DFT results

Cd2BaP2 [P-3m1, trigonal], neutral phosphorus monovacancy, vs. pure elements, 30 atoms/cell
functional: DFT (PBEsol)
remark: doubtful: it includes the strain energy of another functional's geometry
ΔE_f: 2.29 eV

zinc-blende SiGe
functional: SevenNet-l3i5 (machine-learned potential)
formation energy: 0.02 eV/atom